Calculated properties

Compound & Case & Theory & Remark & Result \\
\hline
Ir(acac)(CO)$_2$* = Ir(acac)(CO)* + CO* on B-covered Ir(211), 2.2 B per nm² & 1.82 nm² cell, acac: acetylacetonate & harmonic transition-state theory on rev-vdW-DF2 & this method missed its lab check on clean surfaces' barriers; may be too fast, as any rise to the separated fragments isn't counted & log10 of the forward rate constant in s⁻¹ (200 °C) 10.7; log10 of the forward rate constant in s⁻¹ (300 °C) 11.1; log10 of the forward rate constant in s⁻¹ (400 °C) 11.3; log10 of the reaction probability per collision from the gas (300 °C) 0.0 \\
the reaction Mo(CH2CHCH2)Cp(CO)2* → Mo(CH2CHCH)Cp(CO)2* + H* on Mo(110) precovered with 9.1 CO per nm² & 1.75 nm² cell & harmonic transition-state theory on optB88-vdW//rev-vdW-DF2 & the same calculation in rev-vdW-DF2 missed its lab check on clean surfaces' barriers; may be too fast, as any rise to the separated fragments isn't counted & log10 of the forward rate constant in s⁻¹ (200 °C) 9.0; log10 of the forward rate constant in s⁻¹ (300 °C) 9.8; log10 of the forward rate constant in s⁻¹ (400 °C) 10.4 \\
H$_2$* → 2 H* on Ni/Si-terminated NiSi(111) with 6.9 Cl atoms per nm² preadsorbed & slab area 1.16 × 10⁻¹⁴ cm² per cell & harmonic transition-state theory on r2SCAN+rVV10//rev-vdW-DF2 & the same calculation in rev-vdW-DF2 missed its lab check on clean surfaces' barriers; DFT didn't follow the whole path & log10 of the forward rate constant in s⁻¹ (200 °C) 5.6; log10 of the forward rate constant in s⁻¹ (300 °C) 6.4; log10 of the forward rate constant in s⁻¹ (400 °C) 6.9; log10 of the reaction probability per collision from the gas (300 °C, if the layer doesn't block it) -5.3 \\
Al(N(CH$_3$)$_2$)2(Cp)(a) → Al(N(CH$_3$)$_2$)2(a) + Cp(a) on aluminum-terminated NiAl(100) & - & harmonic transition-state theory on r2SCAN+rVV10//rev-vdW-DF2 & the same calculation in rev-vdW-DF2 missed its lab check on barriers; an adsorbate's ring lies on the surface, and has nearly left its metal & log10 of the forward rate constant in s⁻¹ (200 °C) 3.4; log10 of the forward rate constant in s⁻¹ (300 °C) 5.6; log10 of the forward rate constant in s⁻¹ (400 °C) 7.1 \\
scission of SiH$_3$N(CH$_3$)$_2$* into N(CH$_3$)$_2$* and SiH$_3$* on Si-terminated MoSi$_2$ (112) in its tetragonal form, precovered with 14.5 F atoms per nm² & slab area 1.24 × 10⁻¹⁴ cm² per cell & harmonic transition-state theory on RPBE//rev-vdW-DF2 & the surface itself rearranges; the layer has a lower arrangement that the search missed; the barrier may be too high, as the path starts above the reactants' lowest state; the layer rearranges into a higher form than its reference, and a lower one may exist; may include a further rebuilding of the surface; may be too fast, as any rise to the separated fragments isn't counted; the reactant is unbound in this method, so this means little & log10 of the forward rate constant in s⁻¹ (200 °C) -29.5; log10 of the forward rate constant in s⁻¹ (300 °C) -22.3; log10 of the forward rate constant in s⁻¹ (400 °C) -17.3 \\
reaction Al(C$_2$H$_5$)$_3$* → Al(C$_2$H$_5$)$_2$* + C$_2$H$_5$* on Al-terminated Al$_3$Ta(110) precovered with 5.0 C$_2$H$_5$ per nm² & slab area 1.4 × 10⁻¹⁴ cm² per cell & harmonic transition-state theory on RPBE//rev-vdW-DF2 & it may split as it lands; the layer rearranges into a higher form than its reference, and a lower one may exist; no saddle, and the path may rise further; may be too fast, as any rise to the separated fragments isn't counted; the reactant is unbound in this method, so this means little & log10 of the forward rate constant in s⁻¹ (200 °C) -35.1; log10 of the forward rate constant in s⁻¹ (300 °C) -27.5; log10 of the forward rate constant in s⁻¹ (400 °C) -22.2 \\
AlH$_2$(CH$_3$)(ads) → AlH$_2$(ads) + CH$_3$(ads) on η2-phase CuAl(001), Al/Cu-terminated, Miller indices referred to axes b < c < a & - & harmonic transition-state theory on optB88-vdW//rev-vdW-DF2 & the same calculation in rev-vdW-DF2 missed its lab check on barriers & log10 of the forward rate constant in s⁻¹ (200 °C) 3.4; log10 of the forward rate constant in s⁻¹ (300 °C) 4.8; log10 of the forward rate constant in s⁻¹ (400 °C) 5.9; log10 of the backward rate constant in s⁻¹ (300 °C, per site at unit coverages) 5.8; log10 of the reaction probability per collision from the gas (300 °C) 0.0 \\
surface step CpAlH2(a) → CpAlH(a) + H(a) on a RhAl(110) slab terminated by both Al and Rh & - & harmonic transition-state theory on RPBE//rev-vdW-DF2 & an adsorbate's ring lies on the surface, and has nearly left its metal & log10 of the forward rate constant in s⁻¹ (200 °C) 12.7; log10 of the forward rate constant in s⁻¹ (300 °C) 12.8; log10 of the forward rate constant in s⁻¹ (400 °C) 12.8; log10 of the backward rate constant in s⁻¹ (300 °C, per site at unit coverages) 12.5 \\
elementary step SiH$_4$* → SiH$_3$* + H* on the Co/Si-terminated CoSi(100) surface precovered by 2.6 acac nm⁻² & 1.56 nm² cell, acac: acetylacetonate & harmonic transition-state theory on optB88-vdW//rev-vdW-DF2 & the same calculation in rev-vdW-DF2 missed its lab check on clean surfaces' barriers; the barrier may be too high, as the path starts above the reactants' lowest state & log10 of the forward rate constant in s⁻¹ (200 °C) 6.9; log10 of the forward rate constant in s⁻¹ (300 °C) 7.9; log10 of the forward rate constant in s⁻¹ (400 °C) 8.6; log10 of the backward rate constant in s⁻¹ (300 °C, per site at unit coverages) 13.1 \\
CHCHCC* dissociation into C$_2$H$_2$* and C2* on the Co/Si-terminated CoSi$_2$(110) surface & - & harmonic transition-state theory on RPBE//rev-vdW-DF2 & - & log10 of the forward rate constant in s⁻¹ (200 °C) 0.6; log10 of the forward rate constant in s⁻¹ (300 °C) 2.8; log10 of the forward rate constant in s⁻¹ (400 °C) 4.4; log10 of the backward rate constant in s⁻¹ (300 °C, per site at unit coverages) 3.9 \\
reaction Al(CH3)3* → Al(CH3)2* + CH3* on Al/Sc-terminated Al3Sc(111) precovered with 2.5 (MeCp) per nm² & slab area 2.03 × 10⁻¹⁴ cm² per cell & harmonic transition-state theory on RPBE//rev-vdW-DF2 & the surface itself rearranges; the layer rearranges into a higher form than its reference, and a lower one may exist; may include a further rebuilding of the surface; the reactant is unbound in this method, so this means little & log10 of the forward rate constant in s⁻¹ (200 °C) -3.7; log10 of the forward rate constant in s⁻¹ (300 °C) -1.2; log10 of the forward rate constant in s⁻¹ (400 °C) 0.5 \\
the reaction Ti(N(CH3)2)3(Cp)* → Ti(N(CH3)2)2(Cp)* + N(CH3)2* on Si-terminated C54-TiSi2(111) precovered with 7.7 CH3 per nm² & 1.82 nm² cell & harmonic transition-state theory on rev-vdW-DF2 & this method missed its lab check on clean surfaces' barriers; the surface itself rearranges; an adsorbed state may be short-lived; the barrier may be too high, as the path starts above the reactants' lowest state; the layer rearranges into a higher form than its reference, and a lower one may exist; may be too fast, as any rise to the separated fragments isn't counted & log10 of the forward rate constant in s⁻¹ (200 °C) -11.6; log10 of the forward rate constant in s⁻¹ (300 °C) -7.5; log10 of the forward rate constant in s⁻¹ (400 °C) -4.7 \\
reaction Rh(CH2CHCHCH2)(Cp)* + H* → Rh(CH2CHCHCH2)* + CpH* on Rh(211) precovered with 11.2 H per nm² & slab area 1.78 × 10⁻¹⁴ cm² per cell & harmonic transition-state theory on optB88-vdW//rev-vdW-DF2 & the same calculation in rev-vdW-DF2 missed its lab check on clean surfaces' barriers; the barrier may be too low, as DFT didn't follow the whole path; DFT didn't follow the whole path; may be too fast, as any rise to the separated fragments isn't counted & log10 of the forward rate constant in s⁻¹ (200 °C, per site at unit coverages) 5.6; log10 of the forward rate constant in s⁻¹ (300 °C, per site at unit coverages) 6.9; log10 of the forward rate constant in s⁻¹ (400 °C, per site at unit coverages) 7.9 \\
loss of one H atom from adsorbed CH$_3$CH$_2$OH to the Pt(111) surface, leaving CH$_3$CHOH* and H* & - & harmonic transition-state theory on r2SCAN+rVV10//rev-vdW-DF2 & the same calculation in rev-vdW-DF2 missed its lab check on barriers & log10 of the forward rate constant in s⁻¹ (200 °C) 8.3; log10 of the forward rate constant in s⁻¹ (300 °C) 9.2; log10 of the forward rate constant in s⁻¹ (400 °C) 9.8; log10 of the backward rate constant in s⁻¹ (300 °C, per site at unit coverages) 4.6; log10 of the reaction probability per collision from the gas (300 °C) -0.2 \\
dissociation of adsorbed Al(CH$_3$O)(CH$_3$) into adsorbed Al(CH$_3$) and CH$_3$O on the Al-terminated (110) surface of D0₂₃ ZrAl$_3$ & - & harmonic transition-state theory on optB88-vdW//rev-vdW-DF2 & the same calculation in rev-vdW-DF2 missed its lab check on barriers & log10 of the forward rate constant in s⁻¹ (200 °C) 5.7; log10 of the forward rate constant in s⁻¹ (300 °C) 6.8; log10 of the forward rate constant in s⁻¹ (400 °C) 7.6; log10 of the backward rate constant in s⁻¹ (300 °C, per site at unit coverages) 8.4 \\
reaction Cu(acac)2* + H* → Cu(acac)* + Hacac* on Al/Cu-terminated θ-CuAl2(101) & Hacac: acetylacetone (enol), acac: acetylacetonate & harmonic transition-state theory on RPBE//rev-vdW-DF2 & the path may rise further; the barrier may be far too high, as the path may not begin at the reactant's lowest pose; only an estimate, as no saddle converged & log10 of the forward rate constant in s⁻¹ (200 °C, per site at unit coverages) -2.4; log10 of the forward rate constant in s⁻¹ (300 °C, per site at unit coverages) 0.3; log10 of the forward rate constant in s⁻¹ (400 °C, per site at unit coverages) 2.2; log10 of the backward rate constant in s⁻¹ (300 °C, per site at unit coverages) 6.9 \\
bond-breaking step that turns adsorbed AlH$_2$(CH$_3$) into adsorbed AlH(CH$_3$) plus hydrogen adatom on Al/Ru-terminated RuAl(110) & - & harmonic transition-state theory on optB88-vdW//rev-vdW-DF2 & the same calculation in rev-vdW-DF2 missed its lab check on barriers; a bond is so stretched that an adsorbate may be little more than its pieces & log10 of the forward rate constant in s⁻¹ (200 °C) 12.2; log10 of the forward rate constant in s⁻¹ (300 °C) 12.4; log10 of the forward rate constant in s⁻¹ (400 °C) 12.5 \\
reaction Hf(cyclo[C(CH2)CHCHCHCH])(MeCp)* → Hf(MeCp)* + cyclo[C(CH2)CHCHCHCH]* on Hf/N-terminated HfN(100) & - & harmonic transition-state theory on optB88-vdW//rev-vdW-DF2 & the same calculation in rev-vdW-DF2 missed its lab check on barriers; an adsorbate's ring lies on the surface, and has nearly left its metal; the barrier may be far too high, as the path may not begin at the reactant's lowest pose; DFT didn't follow the whole path & log10 of the forward rate constant in s⁻¹ (200 °C) -2.3; log10 of the forward rate constant in s⁻¹ (300 °C) 0.4; log10 of the forward rate constant in s⁻¹ (400 °C) 2.3 \\
Al(C₂H₅)Cl₂* → AlCl₂* + C₂H₅* on Al-terminated Ni₂Al₃(101̄1) & - & harmonic transition-state theory on optB88-vdW//rev-vdW-DF2 & the same calculation in rev-vdW-DF2 missed its lab check on barriers & log10 of the forward rate constant in s⁻¹ (200 °C) 3.0; log10 of the forward rate constant in s⁻¹ (300 °C) 4.6; log10 of the forward rate constant in s⁻¹ (400 °C) 5.8; log10 of the backward rate constant in s⁻¹ (300 °C, per site at unit coverages) 6.2; log10 of the reaction probability per collision from the gas (300 °C) 0.0 \\
the reaction AlH(CH3)2* → AlH(CH3)* + CH3* on Al-terminated γ-TiAl(110) precovered with 8.8 Cl per nm² & 1.37 nm² cell & harmonic transition-state theory on rev-vdW-DF2 & this method missed its lab check on clean surfaces' barriers; the surface itself rearranges; the layer rearranges into a lower form than its reference; it may split as it lands; the layer has a lower arrangement that the search missed; counts from the reactant's rearranged layer; the top may be too high, as its layer is in a higher form than the reactant's; the search may have missed a lower arrangement of the layer; may include a further rebuilding of the surface; the layer is metastable & log10 of the forward rate constant in s⁻¹ (200 °C) 5.4; log10 of the forward rate constant in s⁻¹ (300 °C) 6.4; log10 of the forward rate constant in s⁻¹ (400 °C) 7.1 \\
the reaction SiF2I2* → SiF2I* + I* on Si-terminated Mo5Si3(110) & - & harmonic transition-state theory on RPBE//rev-vdW-DF2 & the reactant is unbound in this method, so this means little & log10 of the forward rate constant in s⁻¹ (200 °C) 10.7; log10 of the forward rate constant in s⁻¹ (300 °C) 11.0; log10 of the forward rate constant in s⁻¹ (400 °C) 11.2 \\
the reaction SiHCl3* → SiCl3* + H* on Ni-terminated δ-Ni2Si(100) (axes b < a < c) precovered with 22.9 Ni per nm² & 1.05 nm² cell & harmonic transition-state theory on r2SCAN+rVV10//rev-vdW-DF2 & the same calculation in rev-vdW-DF2 missed its lab check on clean surfaces' barriers; may include the slab's own magnetism; an adsorbed state may be short-lived; it may split as it lands; the saddle is mainly another motion than the bond's breaking; may be too fast, as any rise to the separated fragments isn't counted & log10 of the forward rate constant in s⁻¹ (200 °C) 12.0; log10 of the forward rate constant in s⁻¹ (300 °C) 12.1; log10 of the forward rate constant in s⁻¹ (400 °C) 12.1 \\
Ta(N(CH$_3$)$_2$)4(NH$_2$)* → Ta(N(CH$_3$)$_2$)3(NH$_2$)* + N(CH$_3$)$_2$* on N-terminated ε-TaN(10$\bar{1}$1) & - & harmonic transition-state theory on r2SCAN+rVV10//rev-vdW-DF2 & the same calculation in rev-vdW-DF2 missed its lab check on barriers & log10 of the forward rate constant in s⁻¹ (200 °C) 5.8; log10 of the forward rate constant in s⁻¹ (300 °C) 7.0; log10 of the forward rate constant in s⁻¹ (400 °C) 7.8; log10 of the backward rate constant in s⁻¹ (300 °C, per site at unit coverages) -13.5 \\
HCHO* → CH$_2$* + O* on Ru(0001) at a TMM precoverage of 2.9 nm⁻² & 1.02 nm² cell, tmm: trimethylenemethane & harmonic transition-state theory on rev-vdW-DF2 & this method missed its lab check on clean surfaces' barriers & log10 of the forward rate constant in s⁻¹ (200 °C) 1.7; log10 of the forward rate constant in s⁻¹ (300 °C) 3.7; log10 of the forward rate constant in s⁻¹ (400 °C) 5.2; log10 of the backward rate constant in s⁻¹ (300 °C, per site at unit coverages) -4.2 \\